Calculated properties

DFT-r2SCAN run on SrCaMnN₃ in Cc finished: heat of formation = -0.86 eV per atom
r²SCANh run on LiCuBeS2 in P3m1 finished: heat of formation = -0.92 eV per atom
DFT-r2SCAN run on KTa(BO3)2 in R-3 finished: computed direct gap Eg^dir = 3.98 eV
r²SCAN+rVV10 run on TaOF₃ in R3m finished: computed band-gap energy = 5.44 eV
DFT-HSE06 run on Ra2LuPaO6 in C2/m finished: computed direct gap Eg^dir = 5.41 eV
DFT-PBE run on LaCuGe in P6₃/mmc finished: total magnetic moment per atom = 0.00 μB/atom
DFT-r2SCAN run on CrVO₄ in Cmmm finished: heat of formation = -2.43 eV per atom
DFT-r2SCAN run on NpPd₂Si₂ in I4/mmm finished: maximum on-site magnetic moment = 3.72 μB, net magnetization = 0.00 T, spin polarization ratio at the Fermi energy (absolute value) = 0.0 %, lowest energy among non-FM spin configurations, referenced to FM = -27 meV per magnetic atom